Simulation summary

At the r²SCAN level, Co₂In₂SnBi in Cm shows a mean atomic volume of 20 Å^3/atom.
According to PET-OMat-S (machine-learned potential), LaRhPdGa2 in P4/nmm has a mean atomic volume of 20 Å^3/atom.
According to SG4, Ti4Au4AlIn3 in Imm2 has a mean atomic volume of 18 Å^3/atom.
According to HSE06, LiNbCoAl in F-43m has a mean atomic volume of 13 Å^3/atom.
At the r²SCAN level, Mn₃Fe₄ in I4/mmm shows a mean atomic volume of 11 Å^3/atom.
According to PET-OMat-S (machine-learned potential), Sr₂Ti₂As₂OF₂ in I4/mmm has a mean atomic volume of 18 Å^3/atom.
According to r²SCAN, Ba₂CP₂Br₂ in C2/m has a mean atomic volume of 33 Å^3/atom.
According to MACE-MPA-0 (machine-learned potential), Rb₂NaAs in P6₃/mmc has a mean atomic volume of 37 Å^3/atom.
At the HSE06 level, Tl₃CdBi in P2₁/m shows a mean atomic volume of 30 Å^3/atom.
According to r²SCAN, Sr₂Au₃Ga₆ in P-62m has a mean atomic volume of 21 Å^3/atom.
At the MACE-MPA-0 (machine-learned potential) level, NiNbO₄ in C2/m shows a mean atomic volume of 13 Å^3/atom.
At the PET-MAD-S 1.6 (machine-learned potential) level, BeZn₃Te₄ in P-43m shows a mean atomic volume of 27 Å^3/atom.